Simulation summary

HSEsol run on Fr2ScInCl6(110) slab in Fm-3m, film 15.4 angstroms in thickness finished: calculated direct band gap = 4.060 eV
DFT-r2SCAN run on KNaZnSe2, (001)-oriented film, ca. 8 Å thick, in the ordered crystal's own setting, outermost Se sites occupied by S finished: calculated direct band gap = 2.629 eV
HSE03+SOC run on BaZnSe2(101) slab in P4_2/m, film 8.5 angstroms in thickness finished: calculated direct band gap = 2.888 eV
HISS run on Al2BP3, (100)-oriented film, ca. 7 Å thick, in the ordered crystal's own setting, outermost P sites occupied by N finished: calculated direct band gap = 1.824 eV
HSE06+D3 run on kaolinite (H4Al2Si2O9), two-dimensional crystal, 1L finished: calculated direct band gap = 5.938 eV
vdW-DF3-opt1 run on InGeI3 in Cmcm, (110) surface, 4.1 Å film (remark: doubtful: the cell's symmetry or starting geometry may have kept it from a lower structure) finished: calculated direct band gap = 1.126 eV
DFT-PBEsol run on monoclinic Lu2O3 in C2/m finished: calculated direct band gap = 3.928 eV [measured: Lu2O3 (Ia-3): band gap = 5.5 eV]
HSE03 run on CsK2AsO4(100) slab in I-42m, film 15.9 angstroms in thickness finished: calculated direct band gap = 4.194 eV
DFT-HSE06 run on BaInAlTe4(101) slab in P4/nbm, film 8.1 angstroms in thickness finished: calculated direct band gap = 2.075 eV
LAK run on LiCaAs(001) slab in P4/nmm, film 13.7 angstroms in thickness finished: calculated direct band gap = 1.147 eV
r²SCAN+rVV10 run on YLuS3 in Cmcm finished: calculated direct band gap = 1.443 eV
r²SCAN+D3(BJ) run on barite (BaSO4), (001) surface plane, film 7.1 angstroms in thickness finished: calculated direct band gap = 6.109 eV